Simulation summary

Fm-3m ScS(100)/Fd-3m Bi2Sn2O7(110)
functional: r2SCAN+rVV10 with HSE06 band edges
remark: this method failed a lab check: a barrier's change between two metals on one substrate
electron barrier: 0.383 eV
hole barrier: 3.13 eV

Pnma Co2Si(001)/I4/mmm Cs2HgO2(110)
functional: r2SCAN+rVV10 with HSE06 band edges
remark: this method failed a lab check: a barrier's change between two metals on one substrate
electron barrier: 0.594 eV
hole barrier: 2.81 eV

Fm-3m TbAs(100) on R-3m RbDyS2(0001)
functional: r2SCAN+rVV10 with HSE06 band edges
remark: this method failed a lab check: a barrier's change between two metals on one substrate; 4f levels left out
electron barrier: 2.86 eV
hole barrier: 0.281 eV

P6_3/mmc Re(10-10)/C2/c LiTa3O8(010)
functional: r2SCAN+rVV10 with HSE06 band edges
remark: this method failed a lab check: a barrier's change between two metals on one substrate
electron barrier: 0.527 eV
hole barrier: 4.38 eV

I4/mmm TiAl3(001)/Fm-3m K2Se(111), lattice match 3
functional: r2SCAN+rVV10 with HSE06 band edges
remark: this method failed a lab check: a barrier's change between two metals on one substrate
electron barrier: -0.388 eV
hole barrier: 3.35 eV

I4/mmm La2BiO2(101)/R-3m RbLaO2(10-14)
functional: r2SCAN+rVV10 with HSE06 band edges
remark: this method failed a lab check: a barrier's change between two metals on one substrate
electron barrier: 1.98 eV
hole barrier: 2.76 eV

Ca on AlAs(001)
functional: r2SCAN with HSE06 band edges
remark: this method failed a lab check: a barrier's change between two contacts on one III–V crystal; this method failed a lab check: a barrier's change between two nitrides or other such compounds on Si or Ge
electron barrier: 0.0309 eV
hole barrier: 1.96 eV

Pm-3m YAg(110)/P2/c YTaO4(001)
functional: r2SCAN+rVV10 with HSE06 band edges
remark: this method failed a lab check: a barrier's change between two metals on one substrate
electron barrier: 0.592 eV
hole barrier: 5.04 eV

Pnma CoB(210)/C2/m Al2O3(100)
functional: r2SCAN+rVV10 with HSE06 band edges
remark: this method failed a lab check: a barrier's change between two metals on one substrate
electron barrier: 2.96 eV
hole barrier: 3.68 eV

lithiophosphate-structured Li3PO4(010) covered by Ru(0001)
functional: r2SCAN+rVV10 with HSE06 band edges
electron barrier: 4.00 eV

monazite-structured LaPO4(001) covered by Bi(0001)
functional: r2SCAN+rVV10 with HSE06 band edges
electron barrier: 3.36 eV

TiSi/CdSe(0001) contact
functional: r2SCAN with HSE06 band edges
remark: this method failed a lab check: a barrier's change between two contacts on one III–V crystal; this method failed a lab check: a barrier's change between two nitrides or other such compounds on Si or Ge
electron barrier: -0.331 eV
hole barrier: 1.75 eV